According to r²SCAN+SOC, the Pd₃Au₄(010) surface (Immm) (9.8 Å thick) has a work function Φ of 5.1 eV.
According to HSE06+D3, a 2D sheet of ScSCl (Pmmn) (layer number N = 1) has an electron band mass of 1.03 mₑ.
According to HSE06 hybrid DFT, Co2NiPd2Pt5Cu6 (P1) has a calculated electronic band gap of 0.0 eV.
According to r2SCAN meta-GGA, the Cs₂HgBr(001) surface (Cmcm) (7.7 Å thick) has a work function Φ of 1.9 eV.